Calculated properties

DFT (r2SCAN) predicts that Ca$_2$Pd$_3$ZnAs$_4$ (space group P$\bar{4}$m2) has an unsigned quadrupole coupling constant (QCC) of Zn of 1.24 MHz and a max. NQR freq. (Zn) of 0.371 MHz. r²SCAN+U gives BaSrCu$_2$O$_4$ (space group Amm2) an unsigned quadrupole coupling constant (QCC) of Sr of 26.7 MHz and a max. NQR freq. (Sr) of 4.35 MHz.